First-principles data

1. Re3B (Cmcm, #63): DFT-r2SCAN (remark: not checked against measurements; the phonons aren't converged; the lattice has imaginary phonons at 295 K in one or more functionals) product ρλ of resistivity and mean free path (constant mean free path, along a) 7.24 ×10⁻¹⁶ Ω m², product ρλ of resistivity and mean free path (constant mean free path, along b) 15.9 ×10⁻¹⁶ Ω m², product ρλ of resistivity and mean free path (constant mean free path, along c) 8.29 ×10⁻¹⁶ Ω m², product ρλ of resistivity and mean free path (constant mean free path, averaged over directions) 9.33 ×10⁻¹⁶ Ω m²
2. ScPtGe (Pnma, #62), structure optimized with r2SCAN, axes chosen so that c > a > b: r²SCAN+SOC product ρλ of resistivity and mean free path (constant mean free path, along a) 24.3 ×10⁻¹⁶ Ω m², product ρλ of resistivity and mean free path (constant mean free path, along b) 11.5 ×10⁻¹⁶ Ω m², product ρλ of resistivity and mean free path (constant mean free path, along c) 34.7 ×10⁻¹⁶ Ω m², product ρλ of resistivity and mean free path (constant mean free path, from the conductivity's mean over directions) 19.1 ×10⁻¹⁶ Ω m²
3. BaRhIn2 (Cmcm, #63), r2SCAN-relaxed structure, a < c < b: r²SCAN+SOC product ρλ of resistivity and mean free path (constant mean free path, along a) 16.1 ×10⁻¹⁶ Ω m², product ρλ of resistivity and mean free path (constant mean free path, along b) 32.5 ×10⁻¹⁶ Ω m², product ρλ of resistivity and mean free path (constant mean free path, along c) 20.3 ×10⁻¹⁶ Ω m², product ρλ of resistivity and mean free path (constant mean free path, from the conductivity's mean over directions) 21.1 ×10⁻¹⁶ Ω m²
4. orthorhombic BaNi2P4, structure optimized with r2SCAN, axes chosen so that c > b > a: DFT-HSE06 product ρλ of resistivity and mean free path (constant mean free path, along a) 38.8 ×10⁻¹⁶ Ω m², product ρλ of resistivity and mean free path (constant mean free path, along b) 18.5 ×10⁻¹⁶ Ω m², product ρλ of resistivity and mean free path (constant mean free path, along c) 36.4 ×10⁻¹⁶ Ω m², product ρλ of resistivity and mean free path (constant mean free path, from the conductivity's mean over directions) 27.9 ×10⁻¹⁶ Ω m²
5. Li2In (Cmcm, #63), structure optimized with r2SCAN, axes chosen so that b > a > c: DFT-r2SCAN product ρλ of resistivity and mean free path (constant mean free path, along a) 16.1 ×10⁻¹⁶ Ω m², product ρλ of resistivity and mean free path (constant mean free path, along b) 22.1 ×10⁻¹⁶ Ω m², product ρλ of resistivity and mean free path (constant mean free path, along c) 12.1 ×10⁻¹⁶ Ω m², product ρλ of resistivity and mean free path (constant mean free path, from the conductivity's mean over directions) 15.8 ×10⁻¹⁶ Ω m²
6. RhGe4 (P3_121, #152), r2SCAN-optimized geometry: r²SCAN+SOC product ρλ of resistivity and mean free path (constant mean free path, along a) 46.8 ×10⁻¹⁶ Ω m², product ρλ of resistivity and mean free path (constant mean free path, along c) 21.2 ×10⁻¹⁶ Ω m², product ρλ of resistivity and mean free path (constant mean free path, from the conductivity's mean over directions) 33.3 ×10⁻¹⁶ Ω m²
7. BaNi2Al9 (P6/mmm, #191), r2SCAN-optimized geometry: LAK product ρλ of resistivity and mean free path (constant mean free path, along a) 20.6 ×10⁻¹⁶ Ω m², product ρλ of resistivity and mean free path (constant mean free path, along c) 16.4 ×10⁻¹⁶ Ω m², product ρλ of resistivity and mean free path (constant mean free path, from the conductivity's mean over directions) 19.0 ×10⁻¹⁶ Ω m²
8. Ta2V3Si (P63/mmc), r2SCAN structure: DFT-r2SCAN product ρλ of resistivity and mean free path (constant mean free path, along a) 14.8 ×10⁻¹⁶ Ω m², product ρλ of resistivity and mean free path (constant mean free path, along c) 9.14 ×10⁻¹⁶ Ω m², product ρλ of resistivity and mean free path (constant mean free path, from the conductivity's mean over directions) 12.3 ×10⁻¹⁶ Ω m²
9. o-zirconium ruthenium phosphide, structure optimized with r2SCAN, axes chosen so that c > a > b: DFT-HSE06 product ρλ of resistivity and mean free path (constant mean free path, along a) 21.3 ×10⁻¹⁶ Ω m², product ρλ of resistivity and mean free path (constant mean free path, along b) 19.5 ×10⁻¹⁶ Ω m², product ρλ of resistivity and mean free path (constant mean free path, along c) 14.4 ×10⁻¹⁶ Ω m², product ρλ of resistivity and mean free path (constant mean free path, from the conductivity's mean over directions) 17.9 ×10⁻¹⁶ Ω m²
10. Os2Al3 (I4/mmm, #139): DFT-PBEsol (remark: not checked against measurements) product ρλ of resistivity and mean free path (constant mean free path, along a) 11.6 ×10⁻¹⁶ Ω m², product ρλ of resistivity and mean free path (constant mean free path, along c) 38.0 ×10⁻¹⁶ Ω m², product ρλ of resistivity and mean free path (constant mean free path, averaged over directions) 15.1 ×10⁻¹⁶ Ω m²
11. hafnium diarsenide (Pnma, #62), structure optimized with r2SCAN, axes chosen so that c > a > b: r²SCAN+SOC product ρλ of resistivity and mean free path (constant mean free path, along a) 69.8 ×10⁻¹⁶ Ω m², product ρλ of resistivity and mean free path (constant mean free path, along b) 109 ×10⁻¹⁶ Ω m², product ρλ of resistivity and mean free path (constant mean free path, along c) 183 ×10⁻¹⁶ Ω m², product ρλ of resistivity and mean free path (constant mean free path, from the conductivity's mean over directions) 104 ×10⁻¹⁶ Ω m²
12. quicksilver (R-3m, #166), r2SCAN-optimized geometry: DFT-HSE06 (remark: the lattice has imaginary phonons at 295 K in one or more functionals) product ρλ of resistivity and mean free path (constant mean free path, along a) 13.1 ×10⁻¹⁶ Ω m², product ρλ of resistivity and mean free path (constant mean free path, along c) 9.78 ×10⁻¹⁶ Ω m², product ρλ of resistivity and mean free path (constant mean free path, from the conductivity's mean over directions) 11.8 ×10⁻¹⁶ Ω m²